compound & space group & case & method & remark & result \\
\hline
cubic dysprosium oxide & - & Al$_{\mathrm{i}}$ center & DD-RSH-CAM & 4f levels left out & (3+/2+) defect level above the top of the valence band 5.25 eV; (3+/2+) defect level below the bottom of the conduction band 1.66 eV; acceptor ionization energy (0/−) 5.98 eV; (0/−) defect level below the bottom of the conduction band 0.93 eV \\
monoclinic hafnium oxide & P2$_1$/c & N$_{\mathrm{i}}$ center & HSE06 & N_i can rearrange into a lower defect & acceptor ionization energy (0/−) 2.57 eV; (0/−) defect level below the bottom of the conduction band 3.12 eV \\
CaGeSiO$_5$ & C2/c & Al$_{\mathrm{Ge}}$ center & r²SCAN with HSE06 band edges & further charges may be stable & acceptor ionization energy (0/−) 1.85 eV; (0/−) defect level below the bottom of the conduction band 3.87 eV \\
CuAu-ordered InAlAs2 & P-4m2 & As on Al's site & r²SCAN+rVV10 with HSE06 band edges & - & (2+/+) defect level above the top of the valence band 0.24 eV; (2+/+) defect level below the bottom of the conduction band 1.28 eV; (+/0) defect level above the top of the valence band 0.68 eV; donor ionization energy (+/0) 0.85 eV \\
NbLaCa$_2$O$_6$ & R3 & Zr$_{\mathrm{La}}$ center & DD-RSH-CAM & further charges may be stable & (+/0) defect level above the top of the valence band 5.19 eV; donor ionization energy (+/0) 1.50 eV \\
tetragonal beta-bismuth oxide & - & F$_{\mathrm{O}}$ center, reduced coordinates (0.18, 0.21, 0.55), position 8e & DD-RSH-CAM & - & (+/0) defect level above the top of the valence band 3.27 eV; donor ionization energy (+/0) 0.00 eV \\
Cs$_3$ZnH$_5$ & I4/mcm & point defect $\mathrm{Mg_{Zn}}$ & r²SCAN with HSE06 band edges & - & (2+/0) defect level above the top of the valence band 0.76 eV; (2+/0) defect level below the bottom of the conduction band 2.95 eV \\
orthorhombic perovskite bismuth indate & Pna2$_1$ & F$_{\mathrm{O}}$ center, Wyck. 4a, frac. coords. 0.17 0.16 0.23 & r²SCAN with HSE06 band edges & - & (+/0) defect level above the top of the valence band 3.27 eV; donor ionization energy (+/0) 0.90 eV \\
tetragonal barium peroxide & I4/mmm & F$_{\mathrm{O}}$ center & DD-RSH-CAM & further charges may be stable & acceptor ionization energy (0/−) 2.25 eV; (0/−) defect level below the bottom of the conduction band 3.39 eV \\
K$_3$Sm(PO$_4$)$_2$ & P2$_1$/m & point defect $\mathrm{Va_{Sm}}$ & HSE06 & By its imaginary polar vibration the perfect crystal would distort at 0 K, and these numbers are for the undistorted form; 4f levels left out & (2−/3−) defect level above the top of the valence band 1.49 eV; (2−/3−) defect level below the bottom of the conduction band 5.35 eV \\
Zn3WN4 & Pmn21 & N vacancy, site 2a at 0 0.14 0.62 & DD-RSH-CAM & further charges may be stable & (2+/+) defect level above the top of the valence band 0.72 eV; (2+/+) defect level below the bottom of the conduction band 3.49 eV; (+/0) defect level above the top of the valence band 2.74 eV; donor ionization energy (+/0) 1.47 eV; acceptor ionization energy (0/−) 3.16 eV; (0/−) defect level below the bottom of the conduction band 1.05 eV \\
hexagonal lanthanum oxide & P$\bar{3}$m1 & Cr$_{\mathrm{La}}$ center & HSE06 & - & acceptor ionization energy (0/−) 3.40 eV; (0/−) defect level below the bottom of the conduction band 1.88 eV; (−/2−) defect level above the top of the valence band 4.38 eV; (−/2−) defect level below the bottom of the conduction band 0.90 eV; (2−/3−) defect level above the top of the valence band 4.67 eV; (2−/3−) defect level below the bottom of the conduction band 0.61 eV \\
low quartz (silica) & - & C$_{\mathrm{O}}$-K$_{\mathrm{i}}$ associate & r2SCAN & C_O–K_i(+3) may not be converged; C_O–K_i(+2) may not be converged; the host may rearrange around C_O–K_i(+3) & (3+/2+) defect level above the top of the valence band -0.01 eV \\
Ca$_2$Sb$_2$S$_5$ & P2$_1$/c & Sb$_{\mathrm{Ca}}$ center, reduced coordinates (0.11, 0.22, 0.31), position 4e & r²SCAN+rVV10 with HSE06 band edges & - & (+/0) defect level above the top of the valence band 1.58 eV; donor ionization energy (+/0) 0.56 eV; acceptor ionization energy (0/−) 1.65 eV; (0/−) defect level below the bottom of the conduction band 0.49 eV; (−/3−) defect level above the top of the valence band 2.03 eV; (−/3−) defect level below the bottom of the conduction band 0.11 eV \\
PbNa$_2$I$_4$ & Cmmm & Va$_{\mathrm{Pb}}$ center & r²SCAN+rVV10 with HSE06 band edges & - & (−/2−) defect level above the top of the valence band 1.34 eV; (−/2−) defect level below the bottom of the conduction band 2.23 eV \\
hexagonal gallium nitride & - & Be$_{\mathrm{Ga}}$-Va$_{\mathrm{Ga}}$ associate & r2SCAN & Be_Ga–v_Ga(0) can rearrange into a lower defect; Be_Ga–v_Ga can rearrange into a lower defect & acceptor ionization energy (0/−) 0.43 eV \\
alpha-alumina & R$\bar{3}$c & C$_{\mathrm{O}}$-C$_{\mathrm{O}}$ associate & PBE0 & C_O–C_O(-4) may not be converged; a level of C_O–C_O may be missing & (2−/4−) defect level above the top of the valence band 6.46 eV \\
CuAu-I ordered In$_{0.5}$Ga$_{0.5}$As & P$\bar{4}$m2 & Be$_{\mathrm{Ga}}$-Va$_{\mathrm{In}}$ associate, ordered alloy & HSE06 & Be_Ga–v_In(-3) can rearrange into a lower defect; Be_Ga–v_In can rearrange into a lower defect; at or just beyond a band edge in HSE06 & (2−/3−) defect level above the top of the valence band 0.63 eV; (2−/3−) defect level below the bottom of the conduction band 0.00 eV \\
Mg2VN3 & Cmc21 & Mg vacancy & r²SCAN with HSE06 band edges & - & (−/2−) defect level above the top of the valence band 1.09 eV; (−/2−) defect level below the bottom of the conduction band 1.96 eV \\
orthorhombic indium vanadate & - & O$_{\mathrm{i}}$ center & HSE06 & further charges may be stable & (+/0) defect level above the top of the valence band 1.74 eV; donor ionization energy (+/0) 2.97 eV; (0/2−) defect level above the top of the valence band 3.52 eV; (0/2−) defect level below the bottom of the conduction band 1.19 eV \\
ordered GeSe$_{0.75}$S$_{0.25}$ & P$\bar{1}$ & S$_{\mathrm{Ge}}$ center, site multiplicity 2, Wyckoff letter i, coordinates 0.24, 0.87, 0.38 & DD-RSH-CAM & - & (0/2−) defect level above the top of the valence band 0.68 eV; (0/2−) defect level below the bottom of the conduction band 0.78 eV \\
zincblende magnesium sulfide & - & Pr$_{\mathrm{Mg}}$ center & r²SCAN with HSE06 band edges & further charges may be stable; 4f levels left out & (+/0) defect level above the top of the valence band 3.58 eV; donor ionization energy (+/0) 0.94 eV \\
tetragonal perovskite barium titanate & - & Mo$_{\mathrm{Ba}}$ center & DD-RSH-CAM & By its imaginary polar vibration the perfect crystal would distort at 0 K, and these numbers are for the undistorted form & (4+/3+) defect level above the top of the valence band 2.12 eV; (4+/3+) defect level below the bottom of the conduction band 2.22 eV; (3+/2+) defect level above the top of the valence band 2.52 eV; (3+/2+) defect level below the bottom of the conduction band 1.82 eV \\
boron carbide & Cm & H$_{\mathrm{i}}$ center & r²SCAN with HSE06 band edges & - & (+/−) defect level above the top of the valence band 2.35 eV; (+/−) defect level below the bottom of the conduction band 1.45 eV \\